Task: estimate the r²SCAN result for Hf$_{4}$CuSi$_{4}$ (space group C2/m, no. 12).
Answer: unscreened plasma energy of free electrons 3.35 eV, least unscreened plasma energy over polarisations 3.19 eV, lowest plasmon 18.95 eV, sunlight absorbed by an opaque piece 47 %, daylight through a 10 nm film 24 % and width of hyperbolic range 0.00 eV

Q: What does HSE06 give for BaMnO2Br (space group Cmcm)?
A: The theoretical least direct gap is 4.78 eV.